Computed values

DFT (PBEsol) gives CrPt<sub>6</sub>Mn (space group P4/mmm) a DOS within ~0.2 eV of E<sub>F</sub> of 1.112 states/eV per atom, a degree of spin polarisation around E<sub>F</sub> of 48.38 %, a largest atomic spin magnetic moment of 3.715 μB, a magnetocrystalline anisotropy K per atom (K > 0 for an easy axis) of 0.020 meV atom⁻¹, an E<sub>MCA</sub>/V (easy axis positive) of 0.225 MJ/m³ and a M<sub>orb</sub> for the most magnetic atomic species of 0.058 μB.

SCAN gives CrFe2Al (space group F-43m) a DOS within ~0.2 eV of E<sub>F</sub> of 0.840 states/eV per atom, a Fermi velocity averaged over the Fermi surface of 1.304 10⁵ m/s, a degree of spin polarisation around E<sub>F</sub> of 65.62 % and a largest atomic spin magnetic moment of 2.618 μB.

DFT (PBEsol) predicts that wurtzite zinc sulfide (space group P6<sub>3</sub>mc) (-1.5% biaxial strain in the (11-20) plane) has a lattice parameter a of 3.751 Å, a c-axis length of 6.113 Å, a mass per unit volume of 4.284 g/cm³, an average nearest-neighbor distance ⟨d<sub>NN</sub>⟩ of 2.302 Å, a minimum first-shell distance around Zn of 2.302 Å and a largest Zn–ligand distance in the first coordination shell of 2.310 Å. Experimentally, unstrained ZnS (wurtzite 2H, P63mc) has a density of 4.09 g/cm³ (X-ray density). Experimentally, unstrained ZnS (wurtzite, P63mc) has a = 3.82, c = 6.25 Å.

DD-RSH-CAM predicts that GaBPAs (space group R3m) (+2.4% biaxial strain in the (0001) plane, other dimensions held) has a calculated E<sub>g</sub> of 1.46 eV.

DFT (PBEsol) gives Ba3Mn2FeO9 (space group P3m1) (+0.75% biaxial strain in the (0001) plane) a total magnetic moment per atom of 0.27 μB per atom.

HSE06 hybrid DFT predicts that Hg<sub>2</sub>Zn<sub>2</sub>S<sub>3</sub>Te (space group Cm) has a calculated E<sub>g</sub> of 0.99 eV.

HSE06 hybrid DFT predicts that stannite Cu<sub>2</sub>ZnGeTe<sub>4</sub> (+1% biaxial strain in the (110) plane, other dimensions held) has a calculated E<sub>g</sub>^dir of 0.415 eV.

r2SCAN meta-GGA predicts that Rb<sub>2</sub>KAs (space group P6<sub>3</sub>/mmc) (+1% biaxial strain in the (0001) plane) has a strain energy per atom of 0.768 meV atom⁻¹ and an average in-plane normal stress (+ tensile, − compressive) of 0.315 GPa.